Relaxed structures from a DFT study of W on Si's site at the Si core of the basal 30° Shockley partial in SiC (P63mc)

They can include metastable forms and reference structures, such as a clean host or a free molecule. Learned potentials proposed many of the starting structures, and made any amorphous part.

The defect in the dipole's cell (C448Si447W, charge +1, net moment 1 μB), relaxed in r2SCAN:
896
Lattice="19.1785 -20.1684 -0.681 18.2296 20.1684 0.7312 0 0 12.3107" pbc="T T T"
Si 11.868 0.265 0.046
Si 20.807 -2.199 0.127
Si 26.148 -2.135 0.149
C 15.394 -0.33 0.086
C 17.272 -17.956 0.195
Si 20.838 -17.332 0.197
C 20.893 -5.354 0.237
Si 19.099 -4.729 0.226
C 19.046 -2.834 0.155
C 24.396 -2.804 0.161
Si 15.489 -2.219 0.192
C 15.553 -15.434 0.289
C 20.888 -15.442 0.25
Si 19.115 -14.808 0.262
C 19.141 -12.913 0.291
C 24.501 -12.927 0.313
Si 15.585 -12.287 0.326
Si 20.925 -12.29 0.291
C 15.592 -10.404 0.325
C 20.931 -10.398 0.301
Si 17.368 -9.772 0.302
Si 22.712 -9.765 0.321
C 17.361 -7.879 0.283
C 22.703 -7.862 0.312
Si 15.581 -7.261 0.298
Si 20.914 -7.245 0.28
C 15.561 -5.376 0.27
C 26.266 -5.311 0.34
Si 13.78 -4.756 0.311
Si 24.455 -4.701 0.265
C 13.741 -2.863 0.275
Si 10.25 -2.318 0.337
C 13.806 -12.904 0.367
C 10.257 -10.391 0.428
C 26.287 -10.403 0.382
Si 12.037 -9.773 0.377
Si 28.07 -9.772 0.449
C 12.033 -7.892 0.356
Si 10.253 -7.285 0.418
Si 26.276 -7.224 0.383
C 10.249 -5.413 0.422
C 28.064 -7.853 0.475
Si 8.48 -4.785 0.496
Si 29.911 -4.749 0.509
C 8.487 -2.906 0.536
C 29.98 -2.859 0.527
C 31.686 -5.365 0.596
Si 8.668 0.248 0.592
C 3.222 -2.845 0.667
Si 5.001 -2.221 0.651
Si 31.794 -2.184 0.689
C 5.075 -0.327 0.749
C 31.886 -0.299 0.842
Si 3.328 0.313 0.778
Si 35.428 0.324 0.841
Si 30.154 0.343 0.91
C 3.426 2.203 0.875
Si 7.051 2.787 0.938
C 8.848 2.115 0.989
C 30.202 2.238 1.033
Si 33.744 2.849 0.965
C 7.09 4.685 0.996
Si 5.304 5.337 0.964
Si 7.111 7.858 1.039
Si 28.48 2.975 1.147
Si 10.698 5.295 1.121
Si 32.019 5.377 1.073
C 10.69 7.212 1.123
C 28.491 4.827 1.167
Si 26.709 5.423 1.242
C 26.709 7.298 1.233
Si 12.473 7.851 1.205
Si 28.488 7.907 1.174
C 12.465 9.754 1.216
Si 24.927 10.4 1.228
C 24.929 12.28 1.224
Si 12.48 12.909 1.246
C 24.997 2.254 1.317
C 12.497 4.684 1.258
C 23.182 4.753 1.322
Si 16.077 5.349 1.327
Si 21.402 5.374 1.342
C 16.053 7.245 1.283
C 21.384 7.265 1.309
Si 17.829 7.875 1.304
Si 23.153 7.898 1.285
C 17.819 9.765 1.292
C 23.15 9.776 1.266
Si 14.252 10.384 1.261
Si 19.598 10.398 1.293
C 14.258 12.286 1.282
C 19.605 12.292 1.3
Si 17.831 12.913 1.309
Si 23.16 12.909 1.27
C 17.856 14.804 1.341
C 23.176 14.791 1.301
Si 16.089 15.436 1.34
Si 21.413 15.431 1.338
Si 25.057 0.358 1.433
C 14.34 2.19 1.421
C 19.705 2.216 1.427
Si 12.524 2.785 1.353
Si 17.916 2.837 1.426
Si 23.218 2.868 1.371
C 17.865 4.726 1.358
C 16.14 17.333 1.402
Si 17.932 17.964 1.419
C 23.334 -0.298 1.522
Si 19.802 0.321 1.532
C 18.006 19.859 1.498
C 18.057 -0.322 1.573
Si 14.451 0.298 1.599
C 19.933 -17.959 1.722
Si 18.171 -17.327 1.742
C 16.391 -2.846 1.73
C 21.719 -2.823 1.69
Si 18.145 -2.21 1.683
Si 23.482 -2.181 1.677
C 12.662 -0.351 1.694
C 18.216 -15.439 1.795
Si 16.448 -14.803 1.827
Si 21.793 -14.815 1.798
C 21.818 -12.916 1.828
Si 18.252 -12.289 1.835
Si 23.606 -12.295 1.849
C 18.259 -10.402 1.839
Si 20.037 -9.768 1.837
C 14.694 -7.881 1.846
C 20.029 -7.872 1.821
Si 18.245 -7.253 1.814
C 18.223 -5.365 1.778
C 23.575 -5.335 1.812
Si 16.438 -4.739 1.791
Si 21.772 -4.719 1.77
C 27.073 -2.757 1.754
Si 12.827 -2.234 1.807
C 16.471 -12.912 1.856
Si 12.924 -12.273 1.916
C 12.927 -10.397 1.907
C 23.608 -10.397 1.866
Si 14.702 -9.771 1.867
Si 25.391 -9.764 1.911
C 25.384 -7.85 1.915
Si 12.913 -7.266 1.883
Si 23.591 -7.234 1.856
C 12.894 -5.379 1.867
Si 11.113 -4.758 1.944
Si 27.146 -4.685 1.89
Si 9.364 -9.773 1.976
C 9.362 -7.899 1.962
Si 7.59 -7.276 2.022
Si 28.962 -7.228 2.033
C 7.598 -5.401 2.046
C 28.97 -5.286 2.045
C 11.067 -2.832 1.951
Si 5.84 -4.75 2.106
Si 7.666 -2.259 2.117
Si 32.592 -4.728 2.16
C 5.877 -2.856 2.164
C 32.646 -2.825 2.233
Si 2.353 -2.208 2.217
W 29.017 -2.233 2.169
C 7.827 -0.367 2.195
Si 34.451 -2.2 2.269
C 2.422 -0.313 2.295
Si 0.672 0.32 2.318
Si 6.027 0.287 2.278
C 34.525 -0.305 2.37
Si 32.773 0.338 2.408
Si 27.615 0.568 2.37
C 6.126 2.175 2.445
Si 4.346 2.82 2.43
C 29.28 -0.265 2.496
C 32.847 2.222 2.5
C 4.395 4.713 2.488
Si 9.781 2.726 2.619
Si 31.097 2.866 2.572
C 9.791 4.646 2.625
C 31.125 4.75 2.618
Si 8.001 5.308 2.559
C 8.008 7.222 2.583
C 27.618 2.379 2.716
Si 29.371 5.422 2.698
C 29.377 7.296 2.705
Si 9.792 7.847 2.651
C 9.787 9.756 2.678
Si 11.569 10.389 2.745
Si 25.844 2.925 2.829
C 25.827 4.793 2.8
Si 13.395 5.328 2.799
Si 24.052 5.4 2.845
C 13.376 7.231 2.759
C 18.721 7.255 2.85
C 24.043 7.283 2.821
Si 15.155 7.864 2.81
Si 20.494 7.885 2.846
Si 25.817 7.905 2.778
C 15.145 9.758 2.807
C 20.487 9.77 2.83
C 25.816 9.778 2.759
Si 16.928 10.392 2.829
Si 22.263 10.403 2.81
C 11.568 12.305 2.772
C 16.935 12.29 2.843
C 22.269 12.29 2.812
Si 15.158 12.911 2.831
Si 20.498 12.914 2.84
C 11.607 2.136 2.895
C 22.355 2.23 2.93
Si 15.238 2.824 2.949
C 15.191 4.714 2.867
C 20.527 4.736 2.893
Si 18.744 5.361 2.889
C 15.183 14.806 2.864
C 20.519 14.801 2.871
Si 18.754 15.435 2.889
C 18.8 17.329 2.948
C 26.04 -0.246 2.987
Si 22.438 0.337 3.044
C 17.037 2.206 2.974
Si 20.573 2.849 2.951
C 15.402 -0.334 3.13
C 20.695 -0.311 3.09
Si 17.147 0.311 3.087
C 19.045 -2.834 3.237
Si 20.806 -2.199 3.21
C 17.272 -17.955 3.272
Si 20.839 -17.332 3.273
C 20.889 -15.442 3.327
Si 19.115 -14.808 3.339
C 15.561 -5.376 3.345
C 20.892 -5.354 3.317
Si 19.099 -4.729 3.305
C 13.741 -2.867 3.332
C 24.427 -2.79 3.257
Si 15.489 -2.222 3.257
Si 26.195 -2.114 3.273
Si 11.791 0.254 3.294
C 15.554 -15.433 3.366
C 13.806 -12.903 3.444
C 19.141 -12.913 3.369
C 24.499 -12.923 3.391
Si 15.586 -12.287 3.403
Si 20.925 -12.29 3.368
C 15.592 -10.404 3.4
C 20.931 -10.399 3.378
Si 17.368 -9.772 3.378
Si 22.712 -9.766 3.399
C 12.033 -7.892 3.434
C 17.361 -7.879 3.359
C 22.703 -7.863 3.391
Si 15.581 -7.261 3.375
Si 20.914 -7.246 3.359
C 26.272 -5.306 3.432
Si 13.781 -4.758 3.383
Si 24.464 -4.695 3.351
C 10.257 -10.389 3.506
C 26.287 -10.403 3.46
Si 12.037 -9.773 3.453
Si 28.07 -9.772 3.526
Si 10.253 -7.286 3.486
Si 26.278 -7.221 3.466
C 10.248 -5.416 3.492
C 28.065 -7.852 3.552
Si 8.477 -4.79 3.585
Si 29.91 -4.725 3.644
C 8.475 -2.917 3.646
Si 10.229 -2.316 3.598
C 31.682 -5.351 3.677
C 3.223 -2.844 3.739
Si 5.002 -2.221 3.72
C 30.027 -2.818 3.796
Si 31.816 -2.174 3.803
C 5.084 -0.326 3.793
Si 3.332 0.312 3.836
Si 8.594 0.262 3.841
C 31.866 -0.284 3.941
Si 35.431 0.325 3.92
C 3.429 2.202 3.949
Si 7.037 2.802 4.023
Si 33.745 2.85 4.044
Si 5.3 5.342 4.043
Si 30.115 0.386 4.051
C 8.813 2.139 4.085
C 30.208 2.254 4.124
C 7.082 4.696 4.075
Si 7.111 7.858 4.117
C 10.218 -0.507 4.16
Si 28.474 2.94 4.241
C 28.486 4.808 4.249
Si 10.7 5.296 4.196
Si 32.02 5.378 4.151
C 10.691 7.212 4.199
C 12.503 4.689 4.329
Si 26.711 5.42 4.321
C 26.709 7.296 4.311
Si 12.473 7.85 4.282
Si 28.487 7.909 4.252
C 12.465 9.754 4.292
C 23.15 9.777 4.344
Si 14.251 10.386 4.339
Si 24.927 10.401 4.305
C 24.93 12.282 4.3
Si 12.477 12.915 4.327
Si 23.16 12.909 4.346
C 24.996 2.263 4.392
Si 12.537 2.795 4.425
Si 23.219 2.869 4.447
C 17.864 4.725 4.436
C 23.181 4.755 4.4
Si 16.075 5.347 4.405
Si 21.403 5.374 4.419
C 16.052 7.245 4.361
C 21.384 7.265 4.387
Si 17.828 7.875 4.382
Si 23.153 7.898 4.362
C 17.819 9.764 4.37
Si 19.598 10.398 4.37
C 14.256 12.29 4.36
C 19.605 12.292 4.378
Si 17.832 12.913 4.387
C 17.857 14.804 4.419
C 23.176 14.792 4.374
Si 16.089 15.437 4.419
Si 21.413 15.431 4.413
Si 25.101 0.375 4.5
C 14.357 2.191 4.493
C 19.702 2.215 4.506
Si 17.913 2.835 4.504
C 16.141 17.334 4.483
Si 17.932 17.964 4.498
C 23.357 -0.288 4.585
Si 19.792 0.321 4.612
C 18.007 19.859 4.577
C 12.847 -0.367 4.75
C 18.038 -0.32 4.653
Si 14.535 0.297 4.661
C 19.936 -17.96 4.8
Si 18.172 -17.328 4.82
Si 21.776 -4.718 4.848
C 16.38 -2.843 4.809
C 21.726 -2.821 4.766
Si 18.138 -2.209 4.762
Si 23.491 -2.172 4.76
C 18.217 -15.439 4.873
Si 16.448 -14.803 4.905
Si 21.79 -14.811 4.876
C 16.47 -12.911 4.934
C 21.817 -12.914 4.906
Si 18.252 -12.289 4.913
Si 23.605 -12.295 4.928
C 18.258 -10.402 4.917
C 23.609 -10.397 4.945
Si 14.707 -9.776 4.945
Si 20.037 -9.769 4.914
C 14.705 -7.894 4.924
C 20.027 -7.872 4.899
Si 18.243 -7.253 4.892
Si 23.592 -7.234 4.933
C 12.927 -5.419 4.944
C 18.219 -5.364 4.856
C 23.577 -5.336 4.889
Si 16.433 -4.737 4.869
C 27.21 -2.728 4.874
Si 12.872 -2.261 4.88
Si 12.925 -12.272 4.993
C 12.929 -10.396 4.985
Si 25.391 -9.764 4.99
C 9.365 -7.891 5.041
C 25.385 -7.85 4.995
Si 12.929 -7.286 4.961
Si 11.153 -4.837 5.018
Si 27.187 -4.663 4.973
C 11.167 -3.008 5.02
Si 9.366 -9.769 5.054
Si 7.589 -7.277 5.102
Si 28.965 -7.233 5.112
C 7.591 -5.405 5.126
C 28.973 -5.322 5.131
Si 5.83 -4.756 5.184
Si 32.597 -4.724 5.244
C 5.845 -2.87 5.244
Si 7.603 -2.251 5.199
C 32.668 -2.827 5.326
Si 2.36 -2.209 5.295
Si 29.032 -2.138 5.272
C 7.615 -0.357 5.296
Si 34.458 -2.199 5.356
C 2.441 -0.313 5.371
C 34.533 -0.304 5.446
Si 0.68 0.319 5.396
Si 5.93 0.303 5.369
C 29.167 -0.259 5.535
Si 32.785 0.34 5.485
C 6.102 2.189 5.525
Si 4.335 2.832 5.511
C 32.852 2.225 5.58
C 4.388 4.721 5.566
Si 8.003 5.309 5.636
Si 9.8 2.739 5.686
Si 31.103 2.875 5.655
C 9.797 4.653 5.702
C 31.128 4.757 5.698
C 8.008 7.222 5.661
Si 9.793 7.846 5.729
C 27.591 2.375 5.785
Si 29.372 5.426 5.769
C 13.374 7.229 5.838
C 29.378 7.299 5.78
C 9.787 9.756 5.755
C 25.816 9.78 5.837
Si 11.57 10.389 5.823
C 11.57 12.3 5.849
C 10.244 -0.515 5.899
Si 25.835 2.933 5.903
C 15.189 4.713 5.947
C 25.822 4.799 5.879
Si 13.393 5.325 5.88
Si 24.049 5.403 5.923
C 18.722 7.255 5.927
C 24.042 7.285 5.899
Si 15.154 7.863 5.888
Si 20.494 7.885 5.924
Si 25.817 7.907 5.855
C 15.144 9.758 5.884
C 20.487 9.77 5.908
Si 16.928 10.392 5.907
Si 22.264 10.403 5.888
C 16.934 12.29 5.921
C 22.27 12.292 5.889
Si 15.158 12.912 5.91
Si 20.499 12.915 5.917
C 15.186 14.805 5.942
C 20.521 14.802 5.949
C 25.949 -0.284 6.042
C 11.638 2.154 5.955
C 22.358 2.23 6.007
Si 15.234 2.823 6.03
Si 20.575 2.848 6.029
C 20.528 4.736 5.97
Si 18.745 5.361 5.967
Si 18.756 15.436 5.967
C 18.803 17.331 6.026
Si 22.45 0.338 6.112
Si 27.587 0.56 6.149
C 17.034 2.206 6.056
C 15.393 -0.33 6.241
C 20.703 -0.311 6.163
Si 11.868 0.265 6.201
Si 17.142 0.312 6.185
C 19.047 -2.834 6.311
C 24.432 -2.8 6.33
Si 15.488 -2.219 6.347
Si 20.809 -2.199 6.285
Si 26.205 -2.134 6.34
C 17.273 -17.956 6.351
Si 20.838 -17.332 6.353
C 15.554 -15.433 6.445
C 20.888 -15.442 6.405
Si 19.115 -14.808 6.417
C 19.141 -12.913 6.447
Si 20.925 -12.29 6.447
C 17.36 -7.879 6.438
Si 20.914 -7.246 6.436
C 15.56 -5.376 6.425
C 20.893 -5.354 6.393
Si 19.1 -4.729 6.382
Si 24.468 -4.698 6.426
C 13.74 -2.863 6.43
C 13.806 -12.902 6.523
C 24.501 -12.927 6.468
Si 15.585 -12.286 6.482
C 15.592 -10.403 6.481
C 20.931 -10.399 6.456
C 26.287 -10.404 6.537
Si 12.037 -9.773 6.532
Si 17.368 -9.772 6.457
Si 22.712 -9.765 6.476
C 12.033 -7.892 6.512
C 22.703 -7.862 6.469
Si 15.581 -7.261 6.453
Si 26.282 -7.215 6.542
C 26.28 -5.298 6.505
Si 13.78 -4.756 6.466
Si 10.25 -2.318 6.492
C 10.257 -10.39 6.584
Si 28.07 -9.773 6.604
C 28.065 -7.857 6.629
Si 10.253 -7.285 6.573
C 10.249 -5.413 6.577
Si 8.48 -4.785 6.651
Si 29.901 -4.702 6.704
C 8.487 -2.906 6.691
Si 8.668 0.248 6.747
C 31.677 -5.349 6.753
C 3.223 -2.845 6.823
C 29.951 -2.803 6.781
Si 5.001 -2.221 6.807
Si 31.768 -2.188 6.858
C 5.075 -0.327 6.905
Si 3.328 0.313 6.934
C 31.884 -0.294 7.001
Si 35.429 0.324 6.999
C 3.426 2.203 7.03
Si 30.15 0.351 7.084
C 8.848 2.115 7.144
Si 7.051 2.787 7.093
Si 33.745 2.85 7.124
Si 5.304 5.337 7.12
C 30.204 2.245 7.19
C 7.09 4.685 7.151
Si 32.02 5.379 7.231
Si 7.111 7.858 7.194
Si 28.481 2.977 7.305
C 28.491 4.829 7.322
Si 10.698 5.295 7.277
C 10.69 7.212 7.278
Si 28.488 7.907 7.33
C 12.497 4.684 7.413
Si 26.709 5.424 7.398
C 16.053 7.246 7.438
C 26.708 7.298 7.388
Si 12.473 7.851 7.36
Si 23.153 7.898 7.44
C 12.465 9.753 7.37
C 17.819 9.765 7.448
C 23.15 9.776 7.422
Si 14.25 10.387 7.417
Si 19.598 10.398 7.448
Si 24.927 10.4 7.384
C 14.255 12.291 7.437
C 24.93 12.28 7.379
Si 12.476 12.92 7.404
Si 23.16 12.909 7.426
C 24.997 2.253 7.471
Si 12.524 2.785 7.508
Si 23.22 2.867 7.526
C 17.865 4.726 7.513
C 23.182 4.753 7.478
Si 16.077 5.349 7.482
Si 21.403 5.373 7.498
C 21.384 7.265 7.465
Si 17.829 7.875 7.459
C 19.606 12.292 7.456
Si 17.831 12.913 7.464
C 17.857 14.804 7.496
C 23.176 14.791 7.457
Si 16.09 15.437 7.498
Si 21.414 15.431 7.493
Si 25.067 0.355 7.59
C 14.34 2.19 7.577
C 19.705 2.216 7.582
Si 17.916 2.837 7.581
C 16.145 17.333 7.565
Si 17.934 17.964 7.578
C 18.056 -0.321 7.728
C 23.34 -0.297 7.677
Si 19.802 0.322 7.687
C 18.007 19.86 7.654
C 21.726 -2.823 7.844
Si 18.144 -2.21 7.838
Si 23.494 -2.181 7.835
C 12.662 -0.351 7.849
Si 14.45 0.298 7.754
C 19.933 -17.959 7.878
Si 18.171 -17.327 7.898
C 18.222 -5.365 7.932
Si 16.438 -4.739 7.946
Si 21.776 -4.719 7.925
C 16.39 -2.846 7.885
C 18.216 -15.439 7.951
Si 16.449 -14.803 7.983
Si 21.793 -14.815 7.953
C 16.471 -12.912 8.012
C 21.818 -12.916 7.983
Si 18.252 -12.289 7.991
Si 23.606 -12.296 8.005
C 18.259 -10.402 7.995
C 23.609 -10.397 8.021
Si 14.702 -9.771 8.023
Si 20.037 -9.769 7.992
C 14.694 -7.881 8.002
C 20.028 -7.873 7.976
Si 12.913 -7.266 8.039
Si 18.245 -7.253 7.969
Si 23.593 -7.233 8.011
C 12.893 -5.379 8.022
C 23.578 -5.336 7.967
C 27.207 -2.721 7.958
Si 12.827 -2.234 7.962
Si 12.924 -12.273 8.072
C 12.927 -10.397 8.063
Si 9.364 -9.773 8.131
Si 25.391 -9.763 8.066
C 9.363 -7.899 8.118
C 25.385 -7.849 8.069
Si 11.113 -4.758 8.099
Si 27.189 -4.658 8.051
C 11.066 -2.832 8.106
Si 7.59 -7.276 8.178
Si 28.965 -7.23 8.186
C 7.599 -5.401 8.201
C 28.974 -5.321 8.203
Si 5.84 -4.75 8.261
Si 32.588 -4.724 8.318
C 5.878 -2.856 8.32
Si 7.666 -2.259 8.273
Si 29.05 -2.157 8.304
C 32.64 -2.826 8.392
Si 2.354 -2.208 8.373
Si 34.442 -2.2 8.428
C 7.827 -0.367 8.351
Si 6.027 0.287 8.433
C 2.422 -0.313 8.45
C 34.525 -0.305 8.526
Si 0.672 0.32 8.474
Si 27.631 0.553 8.508
C 29.271 -0.293 8.62
Si 32.77 0.333 8.565
C 6.126 2.175 8.6
Si 4.346 2.82 8.586
C 4.395 4.713 8.643
C 32.847 2.22 8.657
Si 31.096 2.865 8.73
Si 8.001 5.308 8.714
C 8.008 7.221 8.739
Si 9.781 2.726 8.774
C 9.791 4.646 8.78
C 31.126 4.75 8.775
Si 9.793 7.846 8.806
C 9.787 9.754 8.832
C 27.619 2.369 8.866
Si 29.371 5.421 8.854
C 13.376 7.231 8.915
C 29.377 7.296 8.861
Si 25.817 7.905 8.934
C 25.816 9.777 8.915
Si 11.57 10.389 8.9
C 11.57 12.3 8.926
Si 25.85 2.922 8.981
C 15.191 4.713 9.022
C 20.527 4.736 9.048
C 25.827 4.792 8.954
Si 13.395 5.328 8.954
Si 18.744 5.361 9.045
Si 24.053 5.399 9
C 18.721 7.255 9.005
C 24.043 7.282 8.977
Si 15.155 7.864 8.965
Si 20.494 7.884 9.001
C 15.145 9.759 8.961
C 20.487 9.77 8.985
Si 16.927 10.393 8.984
Si 22.263 10.402 8.965
C 16.934 12.291 8.998
C 22.269 12.29 8.967
Si 15.156 12.913 8.986
Si 20.498 12.914 8.995
C 15.182 14.807 9.019
C 20.52 14.801 9.027
Si 18.755 15.435 9.045
C 26.05 -0.248 9.143
C 11.607 2.136 9.051
C 17.037 2.206 9.129
C 22.355 2.23 9.084
Si 15.238 2.824 9.104
Si 20.574 2.849 9.106
C 18.802 17.329 9.105
C 20.696 -0.311 9.244
Si 17.147 0.311 9.242
Si 22.44 0.337 9.197
C 15.402 -0.334 9.285
C 17.272 -17.956 9.428
Si 20.839 -17.332 9.428
C 19.044 -2.834 9.39
C 24.441 -2.789 9.406
Si 15.489 -2.222 9.412
Si 20.805 -2.199 9.361
Si 26.224 -2.118 9.416
Si 11.791 0.254 9.45
C 15.554 -15.434 9.522
C 20.889 -15.442 9.483
Si 19.115 -14.808 9.494
C 19.141 -12.914 9.524
C 24.499 -12.924 9.546
Si 20.925 -12.291 9.524
C 20.931 -10.399 9.534
Si 17.368 -9.772 9.534
C 17.361 -7.88 9.514
C 22.702 -7.865 9.545
Si 15.581 -7.261 9.53
Si 20.914 -7.246 9.513
C 15.561 -5.376 9.5
C 20.891 -5.355 9.47
Si 13.781 -4.758 9.539
Si 19.099 -4.729 9.459
Si 24.472 -4.693 9.502
C 13.741 -2.867 9.487
C 13.806 -12.904 9.6
Si 15.586 -12.287 9.558
C 15.592 -10.404 9.556
C 26.287 -10.406 9.614
Si 12.036 -9.773 9.608
Si 22.711 -9.766 9.553
C 12.033 -7.893 9.589
Si 10.253 -7.286 9.641
Si 26.281 -7.217 9.617
C 10.248 -5.416 9.647
C 26.279 -5.303 9.58
C 10.257 -10.389 9.662
Si 28.069 -9.775 9.68
C 28.064 -7.861 9.704
Si 8.477 -4.79 9.74
C 31.674 -5.352 9.83
Si 29.895 -4.709 9.773
C 8.475 -2.917 9.802
C 29.937 -2.809 9.842
Si 10.229 -2.316 9.753
C 3.224 -2.844 9.895
Si 5.003 -2.221 9.876
Si 31.755 -2.188 9.933
C 5.084 -0.327 9.948
Si 3.332 0.312 9.991
Si 8.594 0.262 9.996
C 31.861 -0.295 10.095
Si 35.43 0.323 10.074
C 3.429 2.202 10.105
Si 30.107 0.354 10.166
C 8.813 2.139 10.241
Si 7.037 2.802 10.178
Si 33.744 2.849 10.198
C 7.082 4.695 10.23
Si 5.3 5.342 10.198
C 10.218 -0.507 10.315
C 30.204 2.238 10.273
Si 32.02 5.377 10.306
Si 7.11 7.857 10.272
Si 28.474 2.93 10.389
C 28.486 4.802 10.404
Si 10.7 5.295 10.351
C 10.691 7.212 10.354
Si 12.473 7.85 10.437
Si 28.487 7.908 10.408
C 12.465 9.752 10.448
C 24.997 2.264 10.545
C 12.503 4.688 10.484
Si 26.711 5.417 10.475
C 16.052 7.244 10.516
C 21.384 7.265 10.542
C 26.71 7.295 10.466
Si 17.828 7.875 10.537
Si 23.154 7.898 10.517
C 17.819 9.764 10.525
C 23.15 9.776 10.499
Si 14.25 10.387 10.494
Si 19.598 10.398 10.526
Si 24.927 10.401 10.461
C 14.254 12.29 10.515
C 19.605 12.292 10.533
C 24.93 12.282 10.456
Si 12.475 12.918 10.48
Si 17.831 12.913 10.542
Si 23.16 12.909 10.501
C 23.176 14.792 10.53
Si 25.105 0.377 10.647
C 14.357 2.191 10.649
Si 12.537 2.795 10.58
Si 23.22 2.869 10.601
C 17.864 4.725 10.591
C 23.181 4.754 10.555
Si 16.075 5.347 10.56
Si 21.403 5.374 10.575
C 17.857 14.804 10.574
Si 16.089 15.436 10.573
Si 21.414 15.431 10.569
C 16.141 17.332 10.636
C 23.359 -0.289 10.738
C 19.703 2.215 10.661
Si 17.913 2.835 10.659
Si 17.932 17.964 10.653
C 18.007 19.859 10.732
C 18.039 -0.32 10.808
Si 14.535 0.297 10.816
Si 19.792 0.321 10.766
C 21.72 -2.821 10.915
Si 18.138 -2.209 10.916
Si 23.483 -2.175 10.899
C 12.847 -0.367 10.905
C 19.936 -17.96 10.955
Si 18.172 -17.328 10.975
C 18.217 -15.439 11.029
Si 21.79 -14.811 11.032
Si 18.243 -7.253 11.047
C 18.219 -5.364 11.01
C 23.575 -5.339 11.038
Si 16.433 -4.737 11.024
Si 21.775 -4.718 10.999
C 16.38 -2.843 10.964
C 27.186 -2.734 11.036
Si 12.872 -2.261 11.036
Si 16.449 -14.803 11.06
C 16.471 -12.912 11.09
C 21.817 -12.914 11.062
Si 12.924 -12.273 11.148
Si 18.252 -12.289 11.068
Si 23.605 -12.296 11.083
C 12.928 -10.397 11.14
C 18.258 -10.402 11.072
C 23.608 -10.398 11.1
Si 14.707 -9.776 11.1
Si 20.037 -9.769 11.07
Si 25.391 -9.765 11.142
C 14.705 -7.894 11.079
C 20.027 -7.872 11.054
C 25.384 -7.852 11.145
Si 12.929 -7.286 11.116
Si 23.592 -7.235 11.085
C 12.927 -5.419 11.099
Si 27.181 -4.666 11.125
Si 9.366 -9.77 11.209
C 9.365 -7.891 11.196
Si 11.153 -4.837 11.173
C 11.167 -3.008 11.175
Si 7.589 -7.277 11.257
Si 28.962 -7.24 11.258
C 7.591 -5.405 11.281
C 28.967 -5.336 11.271
Si 5.831 -4.756 11.34
Si 29.005 -2.144 11.34
Si 32.593 -4.731 11.389
C 5.845 -2.87 11.399
Si 7.603 -2.251 11.355
C 32.649 -2.833 11.459
Si 2.36 -2.209 11.45
Si 34.449 -2.2 11.5
C 7.615 -0.358 11.451
C 2.441 -0.313 11.527
Si 5.93 0.303 11.524
C 34.531 -0.306 11.599
Si 0.68 0.319 11.551
Si 32.782 0.335 11.627
C 29.161 -0.272 11.684
C 6.102 2.189 11.681
C 32.85 2.221 11.733
Si 4.335 2.832 11.666
C 4.389 4.721 11.721
Si 9.8 2.739 11.842
Si 31.099 2.865 11.8
Si 8.003 5.309 11.791
C 8.008 7.222 11.817
C 27.591 2.37 11.94
C 9.797 4.653 11.857
C 31.127 4.75 11.851
Si 29.372 5.423 11.922
C 29.377 7.296 11.935
Si 9.793 7.846 11.884
C 9.786 9.755 11.911
C 25.822 4.798 12.034
Si 13.393 5.325 12.035
C 13.374 7.229 11.994
Si 15.154 7.863 12.043
Si 25.817 7.906 12.01
C 15.145 9.757 12.039
C 25.816 9.779 11.992
Si 11.57 10.387 11.976
Si 22.263 10.403 12.043
C 11.57 12.297 12.004
C 22.27 12.292 12.045
C 10.244 -0.515 12.054
C 11.638 2.154 12.11
Si 25.835 2.931 12.056
C 15.189 4.713 12.103
C 20.528 4.736 12.125
Si 18.745 5.361 12.122
Si 24.05 5.402 12.078
C 18.722 7.255 12.082
C 24.042 7.284 12.054
Si 20.494 7.885 12.079
C 20.487 9.77 12.063
Si 16.928 10.392 12.062
C 16.934 12.289 12.076
Si 15.158 12.91 12.063
Si 20.499 12.915 12.072
C 15.185 14.804 12.096
C 20.521 14.802 12.104
Si 18.756 15.436 12.122
C 25.944 -0.278 12.202
C 17.034 2.206 12.211
C 22.359 2.23 12.161
Si 15.234 2.823 12.185
Si 20.575 2.848 12.184
C 18.803 17.331 12.181
C 20.703 -0.312 12.317
Si 17.142 0.312 12.34
Si 22.449 0.337 12.264
Si 27.59 0.558 12.306
